Simulation summary

Compound, Space group, System, Theory, Remark, Result
alpha-quartz O2Si, P3221, "(S_O + F_i) complex, lowest-energy configuration for each charge state", DFT-r2SCAN, not checked against measurements, relaxation volume of the defect with charge 0 40.8 Å^3
monoclinic HfO2, P21/c, "Sn on Hf's site next to interstitial N, charge +2, spin 1/2, about C1 symmetry, nucleus: O with 4 Hf at 2.08 to 2.25 Å, 2.41 Å from the atom with the most spin", DFT-HSE06, -, oxygen-17 hyperfine interaction tensor eigenvalue closest to zero -8.45 MHz; principal component of A(¹⁷O) with the second-largest magnitude -8.47 MHz; oxygen-17 hyperfine interaction tensor eigenvalue farthest from zero -18.6 MHz; core-polarization contribution to the ¹⁷O isotropic hyperfine coupling constant 2.34 MHz
MgSe2Zn, P-4m2, "Ga_Zn defect, alloy with ordered site occupancies, growth conditions best suited to forming the defect, μ_Ga − μ_Ga(elemental) = 0 eV, μ_Zn − μ_Zn(elemental) = -0.31 eV", r2SCAN+rVV10 with HSE06 band edges, not checked against measurements, "E_f(q = +1, E_F = E_VBM) -1.48 eV; E_f(q = -1, E_F = E_VBM) 3.89 eV; formation energy with the Fermi level at midgap -0.01 eV"
gas-phase dissociative electron attachment e⁻ + NbO(OH)(OiPr)2 → NbO(OH)(OiPr) + OiPr⁻, -, -, ωB97M-V//ωB97X-D3(BJ), not checked against measurements, thermochemical reaction threshold ΔE(0 K) 2.96 eV
Si dangling bond (backed by three O) with added F near the interface of SiO2 on Si0.75Ge0.25(001) strained to Si, -, "within non-crystalline SiO2, 3.6 Å from interface no. 2", DFT-HSE06, one site in one model, "integrated spin density in charge state 0 0.00 μB; F–Si bond length, the shortest bond of the F atom, in charge state 0 1.576 Å; partial charge of the fluorine atom from intrinsic atomic orbitals, charge state 0 -0.55 e"
α-Al2O3, -, "(Hf_Al + Mg_Al) complex, charge +1, spin 1/2, about C1 symmetry, nucleus: O with 3 Al at 1.86 to 1.95 Å and 1 Mg at 2.10 Å, 2.71 Å from the atom with the most spin", PBEsol on HSE06 geometries, -, isotropic ¹⁷O hyperfine constant A_iso -1.76 MHz; ¹⁷O anisotropic HFCC A_aniso (A∥ = A_iso + 2A_aniso) -5.26 MHz; quadrupolar coupling constant χ of oxygen-17 2.77 MHz; net unpaired spin inside the atomic Voronoi polyhedron 0.031 electrons
NV2, P-31m, "Bi_N defect, lowest-energy inequivalent site", PBEsol on r2SCAN geometries, not checked against measurements, dissolution energy of Bi with bulk Bi and N2 as reference states 11.01 eV
a bilayer of WSSe (S-W-Se from the bottom) on WSSe (Se-W-S from the bottom) sliding from AbA BcB to AbA CaC stacking, -, "at +2% biaxial strain, sites lettered from the bottom, anions in capitals", HSE06-D3(BJ) on r2SCAN+rVV10 geometries, not checked against measurements, "change in the electrostatic potential discontinuity, top-side minus bottom-side vacuum 125.0 mV; switchable vertical polarization in 2D (half the absolute difference in areal dipole density between the two states) 0.553 pC/m"
HfO4Zr, Pc, "(V_O + H_i) complex, O site, 2 Hf + 2 Zr neighbours at a mean 2.19 Å, net moment 0 μB at charge -1 and 1 μB at charge -2, metastable form at charge -2", DFT-r2SCAN, one charge would lose its carrier to a band; from an extrapolated curve; such values missed their lab check, "relaxation energy in charge state -2, from the equilibrium geometry of charge state -1 0.54 eV; Huang-Rhys parameter for charge state -2, from the relaxed geometry of charge state -1 15"
W vacancy near the amorphous HfO2/monolayer WSe2 interface, -, "in monolayer WSe2, 3.2 Å from interface 2, coordinated by 6 Se", HSE06+D3(BJ), one site in one model; the carrier is trapped on other atoms nearby; this method missed its lab check, "E(0/-1) − E_v, 1L-WSe2 0.27 eV; (0/-1) charge transition level relative to the monolayer WSe2 CBM, measured downward 1.48 eV; thermodynamic transition level ε(0/-1) relative to the valence band maximum of amorphous HfO2 2.56 eV; E_C − E_t (0/-1, a-HfO2) 2.99 eV"
clean Si(111)-2×2 with adatoms, -, "reaction SbCl3(g) → SbCl2* + Cl* (dissociative adsorption; SbCl2 goes to the Si rest atom and Cl to the Si adatom) at an adatom and the nearest rest atom (bare Si and bare Si), 1.54 nm² cell", rev-vdW-DF2//r2SCAN+rVV10, not checked against measurements, "adsorption energy of the reactant before it reacts (negative values mean binding) -0.81 eV; reaction energy for the lowest-energy site found, from separated reactants to product -2.48 eV"
"Cr/Cu(111) (single adatom, B step, triangular microfacet)", -, -, RPBE, the same calculation in r2SCAN+rVV10 missed its lab check on barriers, "hop barrier on the terrace at the top of the step 0.017 eV; step-edge diffusion barrier (hopping along the step's foot) 0.196 eV; step-descent barrier by hopping, from the upper step edge 0.461 eV; step-edge (Ehrlich–Schwoebel) barrier for interlayer hopping, descent saddle minus terrace saddle 0.444 eV; step-edge exchange barrier for downward transport, referenced to the adatom at the upper edge 0.210 eV; step-edge (Ehrlich–Schwoebel) barrier for interlayer exchange, descent saddle minus terrace saddle 0.193 eV"